DFT results

[GGA-PBEsol] PdSiP2 [Ima2, no. 46], cell parameters taken from NiSiP2: density of states within about 0.4 eV of the Fermi level = 0.313 states/eV per atom
[GGA-PBEsol] Fe2S3N [Pm]: density of states within about 0.4 eV of the Fermi level = 0.518 states/eV per atom, spin polarisation near the Fermi level = -28.45 %, largest spin moment on one atom = 0.750 μB
[MVS] Mn2AlGaGe2 [Imma], spins alternating (110) planes: density of states within about 0.4 eV of the Fermi level = 0.447 states/eV per atom, largest spin moment on one atom = 3.104 μB
[AM05] γ-Ti3O5, -3.6% [100] uniaxial strain: density of states within about 0.4 eV of the Fermi level = 0.678 states/eV per atom
[optPBE-vdW] In4AuNiLa12 [P-62m, no. 189]: density of states within about 0.4 eV of the Fermi level = 1.309 states/eV per atom
[GGA-PBEsol] Mo2As2P [Amm2, no. 38]: density of states within about 0.4 eV of the Fermi level = 0.280 states/eV per atom, energy relative to the Imm2 order with 30% unlike pairs = -76.05 meV/atom
[GGA-PBEsol] IrFeMg [Imma, no. 74], AFM ↑↓↑↓: density of states within about 0.4 eV of the Fermi level = 1.007 states/eV per atom, largest spin moment on one atom = 2.213 μB, energy relative to the parallel start = 50.62 meV per Fe atom
[optB86b-vdW] Pt3NbS3Se5 [P3m1, no. 156], +2.25% [0001] uniaxial strain: density of states within about 0.4 eV of the Fermi level = 0.311 states/eV per atom
[rev-vdW-DF2] Ta4Te7S [Pm]: density of states within about 0.4 eV of the Fermi level = 0.558 states/eV per atom
[rSCAN] Al5CoRu5Nb [I-4m2, no. 119]: density of states within about 0.4 eV of the Fermi level = 0.533 states/eV per atom
[HISS] CeAs5 [P21/m, no. 11], external pressure of 3 GPa: density of states within about 0.4 eV of the Fermi level = 0.143 states/eV per atom, largest spin moment on one atom = 0.977 μB
[vdW-DF2] Re4Se5Te3 [P3m1]: density of states within about 0.4 eV of the Fermi level = 0.828 states/eV per atom
[r²SCAN] YMnC2 [Cmcm], spins up-up-down-down: density of states within about 0.4 eV of the Fermi level = 0.342 states/eV per atom, largest spin moment on one atom = 1.878 μB
[rVV10] Ta4MoSSe9 [R3m], +2.4% biaxial strain in the (0001) plane, other dimensions held: density of states within about 0.4 eV of the Fermi level = 0.580 states/eV per atom, energy relative to the unstrained cell = 15.38 meV/atom, mean in-plane stress, positive in tension = 4.426 GPa
[GGA-PBEsol] Au2Cu [Cmmm]: density of states within about 0.4 eV of the Fermi level = 0.274 states/eV per atom, energy relative to the I4/mmm order = 17.62 meV/atom
[r²SCAN] NiMnAu4Ge2S8 [Amm2, no. 38]: density of states within about 0.4 eV of the Fermi level = 0.322 states/eV per atom, spin polarisation near the Fermi level = 10.97 %, largest spin moment on one atom = 4.144 μB
[OFR2] Pd3CoGe2 [P3m1, no. 156]: density of states within about 0.4 eV of the Fermi level = 0.497 states/eV per atom, spin polarisation near the Fermi level = -14.92 %, largest spin moment on one atom = 1.340 μB
[HSE06] Nb11W [Immm], at 20 GPa: density of states within about 0.4 eV of the Fermi level = 1.017 states/eV per atom
[BEEF-vdW] Ge6Si5C3 [Cm, no. 8], external pressure of 8 GPa: density of states within about 0.4 eV of the Fermi level = 0.067 states/eV per atom
[GGA-PBEsol] Au7Ag2In2 [C2/m], +1% uniaxial strain along [001], other dimensions held: density of states within about 0.4 eV of the Fermi level = 0.314 states/eV per atom
[optPBE-vdW] Zn2Ag2Sr3P4 [P-3m1, no. 164]: density of states within about 0.4 eV of the Fermi level = 0.076 states/eV per atom
[r²SCAN] FeTiN [P4/nmm, no. 129], 90° spiral magnetic order: density of states within about 0.4 eV of the Fermi level = 0.549 states/eV per atom, largest spin moment on one atom = 2.417 μB
[HSE06] PtCu [Pmma, no. 51]: density of states within about 0.4 eV of the Fermi level = 0.420 states/eV per atom
[PBEsol+SOC] PtMn3 [P-4m2, no. 115]: density of states within about 0.4 eV of the Fermi level = 1.094 states/eV per atom, largest spin moment on one atom = 2.570 μB, largest orbital moment on one atom, in size = 0.051 μB; vs observed: PtMn3 (Cu3Au type, Pm-3m): ordered moment = 3 μB (for Mn, 77 K, atomically ordered)
[HISS] Ni11Si5 [Pm-3m]: density of states within about 0.4 eV of the Fermi level = 0.315 states/eV per atom
[r²SCAN-L] ordered Zr0.2Ti0.8Te2 [P-3m1, no. 164]: density of states within about 0.4 eV of the Fermi level = 0.495 states/eV per atom
[GGA-PBEsol] CdNi8Ca3 [R3m, no. 160], external pressure of 5 GPa: density of states within about 0.4 eV of the Fermi level = 0.865 states/eV per atom
[r²SCAN] NbVAu8Ag2 [P4/mmm]: density of states within about 0.4 eV of the Fermi level = 0.493 states/eV per atom
[MGGAC] Au3ZnMn2 [Cmmm, no. 65]: density of states within about 0.4 eV of the Fermi level = 0.383 states/eV per atom, largest spin moment on one atom = 4.175 μB
[r²SCAN+rVV10] FeSnPb2O6 [R-3], R-3 order with 0% unlike pairs: density of states within about 0.4 eV of the Fermi level = 0.147 states/eV per atom, spin polarisation near the Fermi level = 93.77 %, largest spin moment on one atom = 3.450 μB, energy relative to the R3 order = -7.965 meV/atom
[LDA] CrCa2As3 [P-1, no. 2]: density of states within about 0.4 eV of the Fermi level = 0.491 states/eV per atom
[GGA-PBEsol] Ta7CaO9 [P4/mmm, no. 123], cell parameters taken from BaTa7O9: density of states within about 0.4 eV of the Fermi level = 0.230 states/eV per atom, shear modulus (Hill average) = 113.3 GPa, Young's modulus (Hill average) = 288.6 GPa, elastic constant C11 = 513.6 GPa, elastic constant C12 = 96.01 GPa, elastic constant C13 = 91.86 GPa